formula, case, theory, remark, result
Cu(111) surface vacancy (fcc), bulk-truncated surface, RPBE, not checked against measurements, ΔE_f (bulk reference) 0.72 eV
SiCl2SiCl3 adsorbed on Si-terminated tetragonal MoSi2(112) precovered with 3.2 CH per nm², 1.24 nm² of surface per periodic cell, r2SCAN+rVV10//rev-vdW-DF2, the same calculation in rev-vdW-DF2 missed its lab check on clean surfaces, "formation energy referenced to gas-phase HCl, SiH4 and H2 -5.71 eV; adsorption energy relative to that on the clean surface (positive = destabilized) -0.18 eV"
substitutional fluorine impurity (F_O) in an amorphous oxide of In and Ga in the atomic ratio 1:1, "on O site, pre-defect bond distances to Ga/In/In = 1.83/2.09/2.10 Å, E_C − E_F = 0, w.r.t. ½F2 and ½O2", DD-PBE0, "a learned potential made the glass; not checked against measurements; one site in one model; the ion has left its site, so it's more like an interstitial near a neutral vacancy", energy of formation for charge state -1 0.37 eV
GeO2/Ge(001) interface with a nearby oxygen vacancy, "depth 4.9 Å from interface 2 into amorphous GeO2, site bonded to 2 Ge, E_F at VBM(Ge), relative to gas-phase O2 molecules", DFT (r2SCAN), one site in one model; not converged with the cell's size; not checked against measurements, formation energy for a defect charge of +2 3.92 eV; formation energy for a defect charge of +1 3.64 eV
COH adsorbed on Si-terminated MnP-type RhSi(011) (axes b < a < c), -, r2SCAN+rVV10//rev-vdW-DF2, the same calculation in rev-vdW-DF2 missed its lab check, "formation energy referenced to gas-phase CH4, H2O and H2 2.78 eV"
CH3NH adsorbed on Ru(10-11), -, rev-vdW-DF2, this method missed its lab check, "formation energy referenced to gas-phase CH4, NH3 and H2 -0.17 eV"
a-InGaZnO (In:Ga:Zn = 1:4:1) with one O atom replaced by N, "O site, host distances d(O–Zn) = 1.96, 1.98 Å, d(O–Ga) = 2.02 Å, d(O–In) = 2.17 Å, E_F = E_CBM, μ = ½E(N2) and ½E(O2)", HISS, "a learned potential made the glass; not checked against measurements, and a related check on crystals missed; one site in one model", energy of formation for charge state -1 3.30 eV
NH2NH adsorbed on Rh(111) precovered with 4.0 NH per nm², 1.01 nm² cell, r2SCAN+rVV10//rev-vdW-DF2, the same calculation in rev-vdW-DF2 missed its lab check on clean surfaces; the slab's lower magnetic state isn't used, formation energy with NH3(g) and H2(g) as reference states 0.91 eV; adsorption energy relative to that on the clean surface (positive = destabilized) 0.49 eV
"H interstitial (H_i) near the interface, nitrided SiO2 on 4H-SiC polar faces", "1.1 Å into the amorphous SiO2 from interface 1, the Si face, (0001), of 4H-SiC against nitrided SiO2, bonded to 1 C at charge +2, bonded to 1 Si at charge -1, Fermi level at the VBM of 4H-SiC, against H2 molecules", hybrid DFT (HSE06), one site in one model; includes a wider rearrangement of the stack; not checked against measurements, formation energy for a defect charge of +2 -2.03 eV
CH2CCCCH adsorbed on Co/Si-terminated CoSi2(110), -, optB88-vdW//rev-vdW-DF2, the same calculation in rev-vdW-DF2 missed its lab check, formation energy with CH4(g) and H2(g) as reference states 6.37 eV
N_O defect in melt-quenched amorphous InGaZnO4 (quench rate: 270 K/ps), "E_F = E_CBM, chemical potentials from ½N2 and ½O2, O site with bonds of 1.88 Å to Ga, 2.08 and 2.36 Å to In and 2.28 Å to Zn before substitution", HISS, "a learned potential made the glass; not checked against measurements, and a related check on crystals missed; one site in one model; includes a lasting rearrangement of the glass", energy of formation for charge state +1 6.63 eV
SiI2N(C(CH3)(NCH3))(CH3) adsorbed on Ni/Si-terminated NiSi(010) (axes b < a < c), -, r2SCAN+rVV10//rev-vdW-DF2, the same calculation in rev-vdW-DF2 missed its lab check, "E_f vs. CH4(g), NH3(g), SiH4(g), HI(g) and H2(g) -0.01 eV"